B3LYP-D4/C-PCM with no outer waters run on aqueous [Bi(HO2)2(H2O)4]⁺, roughly octahedral, singlet, ligand bound by 2 O, protonated at O ×2; ligand, in any protonation state: peroxide finished: distance from Bi to the nearest O donor atom of the ligand = 2.215 Å, longest bond length from Bi to the ligand's O = 2.221 Å, min. Bi–water bond length = 2.463 Å, length of the longest bismuth–water bond = 2.686 Å